First-principles data

HSE06 gives Bi12TiO20 (space group I23) an a-axis lattice constant of 10.238 Å. Measurements on it find a = 10.176 Å (γ, bcc sillenite). r2SCAN predicts that Au2HfAl (space group Fm-3m) has an a-axis lattice constant of 6.563 Å. When it is measured, a = 6.55 Å (Cu2AlMn type, from two-phase alloy of this nominal composition, X-ray powder diffraction). BLYP predicts that delta-CsPbI3 has a calculated VBM–CBM gap of 2.55 eV. AM05 gives L21 Ni2ZrAl a magnetic moment of 0.00 μB per atom. r2SCAN0 predicts that BaHgS2 (space group Pmc2_1) (at the r2SCAN+rVV10 geometry) has a calculated direct gap Eg^dir of 2.85 eV. PBE0 gives KAg2SbS4 (space group I-42m) a calculated VBM–CBM gap of 2.38 eV. RPBE gives Cs2KMnF6 (space group Fm-3m) a cell volume per atom of 21.3 Å³ per atom. vdW-DF2 gives skutterudite CeRu4P12 a magnetic moment of 0.00 μB per atom.